First-principles data

Crystal, Symmetry, Method, Ti quadrupolar asymmetry parameter η_Q, Quadrupolar coupling constant C_Q for ⁴⁹Ti [MHz]
Ba2TiWS6, P-3m1, r2SCAN+rVV10, 0.00, 32.12